Computed values

Formula	Space group	Case	observed	Theory	Surface energy [J/m2]
FeRu	Pm-3m	(100) surface	-	r²SCAN	2.76
cubic Au7Cu(331) surface	Fm-3m, #225	-	-	r²SCAN	1.04
L12 AlCu3(110) surface	-	-	-	r²SCAN	1.73
hexagonal Zr2Ge(0001) surface	P-62m, #189	-	-	r²SCAN	1.85
cubic AuFe3N(111) surface	Pm-3m, #221	-	-	r²SCAN	1.83
Sc4GaS3	I4/mmm	(100) surface	-	r²SCAN	0.74
orthorhombic MnMoZr(101) surface	Cmcm, #63	-	-	r²SCAN	2.24
hcp Zr(11-20) surface	-	-	Zr (α (hcp), P63/mmc): mean surface energy 1.9 J/m²	r²SCAN+rVV10	1.96
monoclinic TmSb15Br48(021) surface	Cm, #8	-	-	r²SCAN+rVV10	0.19
cubic Zr4Sb3(110) surface	I-43d, #220	-	-	r²SCAN	1.29
Mg2Si	Pnma	(210) surface	-	r²SCAN	0.77
rhombohedral Y4SeS2(10-17) surface	R-3m, #166	-	-	r²SCAN	0.72
Hf4ZrN6	Cmcm	(130) surface	-	r²SCAN	1.77
orthorhombic FeZrP(112) surface	Pnma, #62	without spin polarization	-	GGA-PBEsol	2.33
Dy2Ir2Sn	C2/c	(010) surface	-	r²SCAN	1.26
monoclinic Pt2LaGe2(10-2) surface	P21/c, #14	-	-	r²SCAN	1.24
triclinic Bi16ZrO40S7(1-10) surface	P1, #1	-	-	r²SCAN	0.34
tetragonal SnMgCu2Te4(001) surface	I-42m, #121	-	-	r²SCAN+rVV10	0.41
Cs12Ir3VF28	Immm	(100) surface	-	r²SCAN	0.20
ScRhZn	Cmcm	(021) surface	-	r²SCAN	1.46
triclinic Sn16Cd8Be8AsP31(1-10) surface	P1, #1	-	-	r²SCAN	0.83
orthorhombic Al10Fe2U(010) surface	Cmcm, #63	-	-	r²SCAN	1.40
monoclinic Pb2O3(100) surface	P21/c, #14	-	-	r²SCAN	0.41
Na7Sr8Mn8FeH48	P1	(100) surface	-	r²SCAN	0.39
TaPd5	Cmmm	(131) surface	-	r²SCAN	1.73
orthorhombic InAu3Ca3(013) surface	Pnma, #62	-	-	r²SCAN	0.82
monoclinic Ga2Ca2GeO7(001) surface	P21, #4	-	-	r²SCAN+rVV10	1.35
tetragonal Mn2SmSi2(116) surface	I4/mmm, #139	-	-	r²SCAN	1.41
inverse spinel In2MgO4(103) surface	Imma, #74	-	-	r²SCAN	1.43
TaAu	P4/mmm	(110) surface	-	r²SCAN	2.06
tetragonal BeCu2SiTe4(100) surface	I-4, #82	-	-	r²SCAN	0.64
Sc2IrO6	P321	(10-11) surface	-	r²SCAN	1.15